{"compound": "tetragonal Rb2MnCl5", "space_group": "P4/nmm", "system": "double counting: following, kelvin: 600", "method": "PBEsol+DMFT at 600 K, paramagnetic", "computed energy gap of the paramagnetic state from dynamical mean-field theory [eV]": 1.3, "largest long-time local moment (z component, paramagnetic DMFT) [Bohr magnetons]": 4.0, "largest equal-time local moment along one axis in DMFT [Bohr magnetons]": 4.11}
{"compound": "monoclinic TiV2Ni4Pt3", "space_group": "C2/m", "method": "DFT-r2SCAN", "heat of formation [eV per atom]": -0.5}
{"compound": "SrSmAl8", "space_group": "P4/mmm", "method": "DFT-r2SCAN", "mean atomic volume [Å3/atom]": 21}
{"compound": "trigonal Ca3ZnMn2N4", "space_group": "P3m1", "method": "r²SCAN+rVV10", "mean atomic volume [Å3/atom]": 14}
{"compound": "Os2Ir3Be4", "space_group": "I4/mmm", "method": "DFT-r2SCAN", "magnetization M [μB/atom]": 0.0}
{"compound": "kononovite (NaMg(SO4)F)", "method": "DFT-HSE06", "heat of formation [eV per atom]": -2.3}
{"compound": "cubic yttrium oxyhydroxide", "space_group": "P213", "method": "DFT-PBE", "magnetization M [μB/atom]": 0.0}
{"compound": "Ca2HgSn", "space_group": "Fm-3m", "method": "DFT-HSE06", "computed minimum direct band gap [eV]": 0.25}
{"compound": "monoclinic Au2NbSe2", "space_group": "Pm", "system": "nonmagnetic calculation", "method": "DFT-r2SCAN", "mean atomic volume [Å3/atom]": 21}
{"compound": "LaIr3", "space_group": "R-3m", "system": "no spin", "method": "DFT-PBE", "K_0 [GPa]": 185}
{"compound": "tetragonal thallium pertechnetate", "space_group": "I41/amd", "method": "DFT-r2SCAN", "heat of formation [eV per atom]": -1.4}
{"compound": "orthorhombic manganese hexafluorozirconate", "space_group": "Imma", "method": "r²SCAN+U", "heat of formation [eV per atom]": -3.6}
{"compound": "Mg2NiFeO4", "space_group": "Imma", "system": "transition: Curie", "method": "r²SCAN+U fit to orders", "Weiss constant from a fit to ordered spin states [K]": 100, "magnon bandwidth from energy mapping [meV]": 26, "spin-wave stiffness constant from a fit to the energies of magnetic configurations [meV Å²]": 21}
{"compound": "Li2LuAg", "space_group": "F-43m", "method": "DFT-r2SCAN", "computed electronic band gap [eV]": 0.0}
{"compound": "lithiated spinel LiVO2", "method": "r²SCAN+rVV10", "computed minimum direct band gap [eV]": 0.40}
{"compound": "tetragonal Li2CaHfF8", "space_group": "I-4", "method": "DFT-HSE06", "magnetization M [μB/atom]": 0.0}